Computed values

- Hf3Nb3Ge2Si (P-62m): rSCAN 589 nm reflectivity 59.35 %, index of refraction at 589 nm 4.084, extinction coefficient at 589 nm 3.787, index of refraction at 193 nm 1.656, extinction coefficient at 193 nm 1.952